Calculated properties

MoReS2Se2 [P3m1, No. 156] was studied in PBE+D3(BJ), where its density of states within about 0.4 eV of the Fermi level equals 0.452 states/eV per atom, its spin polarisation near the Fermi level equals 10.67 % and its largest spin moment on one atom equals 0.479 μB. Sn6Te5Se [Amm2, No. 38] was studied in LDA+SOC, where its density of states within about 0.4 eV of the Fermi level equals 0.141 states/eV per atom.